At the TASK level, D019 Co3Pt shows a magnetic moment of 1.5 μB per atom. At the LDA level, a (100)-oriented surface of LaPd2SbP (P4/nmm) (6.7-Å-thick slab) (remark: doubtful: it includes the strain energy of another functional's geometry) shows a surface energy of 1.2 J/m². According to PBEsol, an In-for-Fe substitution in a sheet of Fe2Ga2S5 (1 of 8 replaced) (remark: not the ground state; doubtful) has a work function of 4.1 eV. According to r²SCAN, a Pb-for-Au substitution in NaAuTe (P63/mmc) (1 of 8 replaced) has a lattice constant a of 4.686 Å, a lattice constant c of 8.627 Å, a mean distance from the doped site to its 3 nearest neighbours of 3.100 Å and a change in volume per atom of 2.922 %.